TiF4 adsorbate on the clean (110) surface of tungsten, molecular adsorption, coverage 0.88 nm⁻² by r2SCAN+rVV10 → shortest bond length between an Ti atom of the adsorbate and an W atom of the surface 2.63 Å, shortest bond length between an F atom of the adsorbate and an W atom of the surface 2.08 Å, largest change in Ti-F bond length on adsorption 0.231 Å